Simulation summary

A two-dimensional structure of Hf₄S₃Se₅ (space group Cm, no. 8) (2-layer slab) was studied in PBE+D3(BJ), where its hole mass (harmonic mean over directions) equals 0.193 m_e. YLuNb₂O₈ (space group P1, no. 1) was studied in GGA-PBEsol (remark: doubtful), where its hole mass (harmonic mean over directions) equals 2.401 m_e. A sheet of ScCl3 (space group R-3) (1 layer) was studied in DFT-LDA (remark: doubtful), where its hole mass (harmonic mean over directions) equals 0.736 m_e. Ti3GeN4O2 (space group P1) was studied in AM05 (remark: doubtful), where its hole mass (harmonic mean over directions) equals 1.818 m_e. A sheet of Sn2PtS3Se3 (space group Cm) (2 layers) was studied in r²SCAN+rVV10, where its hole mass (harmonic mean over directions) equals 0.409 m_e. Mg6S2Se3Te (space group Pm) was studied in r²SCAN, where its hole mass (harmonic mean over directions) equals 0.586 m_e. Within r²SCAN, potassium germanium iodide (space group R3m, no. 160) is found to have a hole mass (harmonic mean over directions) of 0.222 m_e. K₈SnSi₃O₁₂ (space group Pm, no. 6) was studied in DFT-LDA (remark: doubtful), where its hole mass (harmonic mean over directions) equals 1.803 m_e. A two-dimensional structure of B₂CSe (space group R3m, no. 160) (layer number N = 1) was studied in rev-vdW-DF2, where its hole mass (harmonic mean over directions) equals 0.256 m_e. Within GGA-PBEsol, Bi₂Te₂S (space group R3m, no. 160) is found to have a hole mass (harmonic mean over directions) of 0.150 m_e. CsPbBr₂Cl (space group P4/mmm, no. 123) was studied in GGA-PBE, where its hole mass (harmonic mean over directions) equals 0.175 m_e. Within PBE+D3(BJ), a two-dimensional structure of CdI2-type hafnium disulfide (layer number N = 1) is found to have a hole mass (harmonic mean over directions) of 0.254 m_e.